| compound | symmetry | case | method | remark | result | expt. |
|---|---|---|---|---|---|---|
| ZnMg2BeTe4 | No. 111 | - | HSE | - | theoretical band gap 2.74 eV | - |
| Pd3InCu2 | P-3m1 | - | r²SCAN | - | crystallographic density Dx 10.32 g/cc; average nearest-neighbor distance ⟨dNN⟩ 2.629 angstrom; a-axis lattice constant 2.903 angstrom; c-axis length 12.37 angstrom; mean bond length between the In site and its 12 nearest neighbours 2.838 angstrom | - |
| Mg2BaAs2O8 | No. 148 | P = 4.5 GPa | r2SCAN+D4 | without LO-TO splitting | highest phonon wavenumber at q = 0 (without LO–TO splitting) 925 cm⁻¹ | - |
| Ti6BAs2 | No. 189 | - | r²SCAN | doubtful | resistivity ρ at 300 K 41.6 micro-ohm cm | - |
| Sn2Se5 | No. 12 | - | GGA-PBEsol | doubtful | hole conductivity effective mass (directional harmonic mean) 0.198 m_0 | - |
| AlGaB2Sb4 | No. 25 | +1% biaxial strain parallel to (001) | r²SCAN | - | elastic strain energy 1.884 meV per atom; avg. in-plane stress (+ = tension) 1.278 GPa | - |
| calcite (calcium carbonate) | - | - | r²SCAN | - | a-axis lattice constant 5.021 angstrom; c-axis length 16.96 angstrom; crystallographic density Dx 2.693 g/cc; average nearest-neighbor distance ⟨dNN⟩ 1.506 angstrom; d_min(C–first shell) 1.291 angstrom; maximum first-shell bond length around carbon 1.291 angstrom | a = 4.993, c = 17.05 Å (calcite), density = 2.71 g/cm³ (calcite, 298 K) |
| TaLaBa2O6 | No. 148 | -1.2% biaxial strain parallel to (10-10) | HSE | - | theoretical Eg^dir 5.268 eV; elastic strain energy 2.058 meV per atom; avg. in-plane stress (+ = tension) -2.020 GPa | - |
| TlAgCs2Cl5F | No. 107 | - | GGA-PBEsol | doubtful: the cell and its end members may not have kept one structure | energy relative to the composition-weighted average of Cs2AgTlF6 and Cs2AgTlCl6 in their Fm-3m forms 13.98 meV per atom | - |
| RbKTeSe | No. 156 | - | HSE | - | volume per atom 41.4 Å³/atom | - |
| TiBaN2 | No. 129 | - | PET-OMAD-S (machine-learned potential) | without LO-TO splitting | highest phonon wavenumber at q = 0 (without LO–TO splitting) 762 cm⁻¹ | - |
| ZrHf3N2 | No. 38 | - | HSE | - | density of electronic states g(E) within roughly 0.2 eV on either side of the Fermi level 0.347 states/eV per atom | - |